DFT (r2SCAN) run on lutetium copper arsenide LuCuAs2 (space group P4/nmm, #129) finished: E_f = -0.8 eV atom⁻¹
DFT (r2SCAN) run on MoCrB4 (space group R3m) finished: E_f = -0.4 eV atom⁻¹
DFT (r2SCAN) run on LiCr2VO6 (space group R3) finished: E_f = -2.4 eV atom⁻¹
DFT (PBE) run on iridium fluoride IrF9 (space group R-3, #148) finished: E_f = -0.8 eV atom⁻¹